Calculations on the (100) CaCoNiGe2 surface [I-4m2] (slab thickness = 5.9 Å) with DFT-r2SCAN (remark: doubtful) yield a net magnetic moment of 0.1 μB/atom.
With r2SCAN+SOC, we obtain for a neutral N interstitial in Mg2TaPd9 [P4/mmm] (24-atom cell) a density of states within about 0.4 eV of the Fermi level of 0.530 states/eV per atom.
With MACE-MPA-0 (machine-learned potential), we obtain for wurtzite-stannite Ag2HgGeS4 an elastic Debye temperature of 189.7 K.
With DFT-PBEsol, we obtain for La2Co3CuAs4 [P-4m2] a density of states within about 0.4 eV of the Fermi level of 0.616 states/eV per atom, a spin polarisation near the Fermi level of -17.83 %, a shear modulus (Hill average) of 66.72 GPa, a Young's modulus (Hill average) of 171.4 GPa, an elastic constant C11 of 220.5 GPa and an elastic constant C12 of 80.06 GPa.
Calculations on the (10-10) Sc4AgIn2Ga surface [R-3m] (slab thickness = 7.0 Å) with WC yield a density of states within about 0.2 eV of the Fermi level of 0.915 states/eV per atom.
Calculations on a phosphorus-on-selenium substitution in Sb4SeTe5 [R3m] (1/4 substitution) with r2SCAN+D3(BJ) yield a substitution energy of 1.1 eV.
With DFT (LDA), we obtain for the (010) Ga3Al2PAs4 surface [Cm] (slab thickness = 8.0 Å) an electron affinity of 4.3 eV.
With PET-OMat-S (machine-learned potential), we obtain for InGaNAs [R3m] a bulk modulus of 72 GPa.